Calculated properties

formula & symmetry & system & functional & remark & result \\
\hline
Rh$_{3}$Pt & P4/mmm, no. 123 & (110) surface plane, 3.8 Å film & r²SCAN & doubtful & density of states within about 0.2 eV of the Fermi level 2.075 states/eV per atom \\
CrSeI & P2$_{1}$/m, no. 11 & isolated sheet, 2 layers & r2SCAN+SOC & - & magnetic moment 1.0 μB/atom \\
Ti4Co3Pd & R-3m & - & MACE-MPA-0 (machine-learned potential) & - & shear modulus (Hill average) 17.87 GPa; Young's modulus (Hill average) 51.61 GPa; elastic constant C11 197.5 GPa; elastic constant C12 137.8 GPa; elastic constant C13 123.1 GPa; elastic constant C33 220.3 GPa \\
zircon gadolinium vanadate & - & substitutional hafnium on the gadolinium site (Hf$_{\mathrm{Gd}}$), 1 in 6 & GGA-PBEsol & doubtful & net spin moment of the cell 34.81 μB; largest spin moment on one atom 6.862 μB \\
UCdO$_{4}$ & Cmmm, no. 65 & (010) surface plane, 14.1 Å film & HSE & - & calculated smallest direct gap 3.843 eV \\
Y$_{4}$RuIr$_{2}$ & R$\bar{3}$m, no. 166 & - & GGA-PBEsol & without LO-TO splitting & highest zone-center phonon 189 cm-1 \\
Cr$_{4}$SbSe$_{8}$ & R$\bar{3}$m, no. 166 & neutral vacant selenium site (Va$_{\mathrm{Se}}$) (3-fold site), 26-atom cell, from the pure elements & r²SCAN & - & formation energy 1.0 eV \\
Pt$_{5}$PbSi & P4/mmm, no. 123 & - & GGA-PBEsol & - & density of states within about 0.4 eV of the Fermi level 0.224 states/eV per atom \\
germanium ditelluride (GeTe$_{2}$) & - & thin (001)-oriented layer, about 12 Å thick, with Se for the outermost Te & GGA-PBEsol & - & mean distance to the nearest neighbour 2.539 Å; height between the outermost atoms 9.295 Å; distance from a replaced site to the nearest atom of the rest of the film 2.385 Å \\
Ba$_{2}$ScO$_{4}$ & I4/mmm, no. 139 & (100) surface plane, 4.1 Å film & r²SCAN & - & surface energy 0.8 J/m2 \\
HfNb$_{2}$P & Cmcm, no. 63 & - & r²SCAN & - & lattice constant a 3.510 Å; lattice constant b 9.908 Å; lattice constant c 8.015 Å; density 9.418 g/cm³; mean distance to the nearest neighbour 2.593 Å; shortest distance between two atoms 2.545 Å \\
HfZr$_{7}$N$_{8}$ & C2/m, no. 12 & substitutional fluorine on the nitrogen site (F$_{\mathrm{N}}$) (site 4 of 4), 1 in 24 & r²SCAN & - & density of states within about 0.4 eV of the Fermi level 0.329 states/eV per atom \\